First-principles data

Cd$_{2}$SrO$_{3}$ (No. 71) by r2SCAN+D4 -> calculated direct band gap 1.160 eV
AlGaTe3 (P21/m) by DD-r2SCANH+SOC -> calculated direct band gap 1.480 eV
AuKSe$_{2}$ (No. 127) by hybrid DFT (HSE06) -> calculated direct band gap 2.039 eV
Pb$_{2}$SnO$_{4}$ (No. 1), +4.5% biaxial strain in the (001) plane by PBE0 -> calculated direct band gap 3.440 eV
Ge$_{3}$Si$_{6}$C (No. 8), -3% uniaxial strain along [001] by HISS -> calculated direct band gap 1.217 eV, E(ε) − E(0) 12.28 meV atom⁻¹, axial stress under uniaxial loading (tensile positive) -7.104 GPa
MoBaO$_{4}$ (No. 88), on the lattice of PbMoO4 by DD-RSH-CAM -> calculated direct band gap 7.222 eV; vs expt.: unstrained MoBaO4 (scheelite, I41/a): optical gap = 4.3 eV (powder, solid-state synthesis at 900 C, crystallite size 154 nm, UV-Vis absorption)
Ga$_{5}$InP$_{6}$ (No. 115) by hybrid DFT (HSE06) -> calculated direct band gap 2.213 eV
NbAlBa$_{2}$O$_{6}$ (No. 225), +1.2% uniaxial strain along [111] by DSH -> calculated direct band gap 5.543 eV
MgSiPAs (No. 24) by WC -> calculated direct band gap 1.084 eV
In4GaP2Sb3 (R3m), +2.4% biaxial strain in the (0001) plane by PBE0-1/3 -> calculated direct band gap 1.010 eV, E(ε) − E(0) 12.45 meV atom⁻¹, average of the two in-plane principal stresses (tension taken as positive) 2.713 GPa
TiHfZn$_{2}$O$_{6}$ (No. 146) by hybrid DFT (HSE06) -> calculated direct band gap 5.020 eV
CdSnSSe (P-6m2) by HISS+SOC -> calculated direct band gap 0.674 eV, directionally averaged hole effective mass (harmonic mean) 0.292 m_0